Calculated properties

Within r2SCAN, CaO (P63/mmc) is found to have a m_e* (∥ ab) of 0.41 m₀ and an effective mass of electrons along the crystallographic c axis of 0.59 m₀. As measured, CaO (phase not stated) has an electron mass of 0.68 m_e (700 to 800 K, polaron, Hall mobility). AlFe4Sc (F-43m) was studied in r2SCAN, where its average Bader charge of Sc equals 1.49 e, its average Bader charge of Fe equals -0.53 e and its average Bader charge of Al equals 0.64 e. Within r2SCAN, RhZr2 (Cmcm) is found to have a N_4d(E_F) of Zr in states/(eV·Zr atom) of 0.81 and a N_4d(E_F) of Rh in states/(eV·Rh atom) of 0.37. NpGaCs2Br6 (C2/m) was studied in r2SCAN+rVV10, where its effective mass of electrons equals 43.00 m₀.